Computed values

rhombohedral La₈Ge₃AsTe₄ (space group R3̄m), neutral Te-site vacancy (site 1 of 2), relative to the pure elements, supercell of 32 atoms by LDA (remark: doubtful: it includes the strain energy of another functional's geometry) → formation energy E_f 4.45 eV
rhombohedral Nb₂Cr₃Co (space group R3̄m), neutral Nb-site vacancy, relative to the pure elements, supercell of 24 atoms by PBEsol → formation energy E_f 3.74 eV
monoclinic Ge₂Si₃ (space group Cm), neutral Ge-site vacancy (site 4 of 4), Ge-rich environment, 30 atoms per supercell by SCAN (remark: doubtful: it includes the strain energy of another functional's geometry) → formation energy E_f 3.27 eV
tetragonal Ga₄AlSb₅ (space group I4̄), neutral Al-on-Sb antisite defect (next to 4 Ga), relative to the pure elements, supercell of 30 atoms by LDA (remark: doubtful) → formation energy E_f 1.52 eV
tetragonal Ba₃In₂O₅Se (space group P4/mmm), neutral Ba interstitial, relative to the pure elements, supercell of 33 atoms by PBEsol (remark: doubtful) → formation energy E_f 3.58 eV
trigonal Mg₃Cd₃Se₄Te₂ (space group P3m1), neutral Mg-on-Se antisite defect (site 2 of 4), relative to the pure elements, supercell of 48 atoms by r²SCAN → formation energy E_f 5.59 eV
tetragonal Ti₃RuCu₂ (space group P4/mmm), neutral Ti-site vacancy (next to 4 Cu and 4 Ru), relative to the pure elements, supercell of 24 atoms by N12 (remark: doubtful: it includes the strain energy of another functional's geometry) → formation energy E_f 2.50 eV
orthorhombic Zr₃Ti₄As₄ (space group Immm), neutral Ti-on-As antisite defect (9-fold site), relative to the pure elements, supercell of 33 atoms by MACE-MPA-0 (machine-learned potential) → formation energy E_f 3.08 eV
trigonal Ta₂WVS₈ (space group P3m1), neutral S-site vacancy (site 1 of 8), relative to the pure elements, supercell of 36 atoms by HSE06+D3(BJ) (remark: doubtful: it includes the strain energy of another functional's geometry) → formation energy E_f 3.24 eV
Y4AsP2 (space group P21/m), neutral As-on-P antisite, 28-atom cell, from the pure elements by r²SCAN → formation energy E_f 0.24 eV
tetragonal YMnRuC₂ (space group I4̄m2), neutral Y-site vacancy, relative to the pure elements, supercell of 25 atoms by LDA (remark: doubtful: it includes the strain energy of another functional's geometry) → formation energy E_f 3.97 eV
rhombohedral Ti₂InN (space group R3m), neutral H interstitial defect, relative to the pure elements, supercell of 28 atoms by PBEsol → formation energy E_f -0.23 eV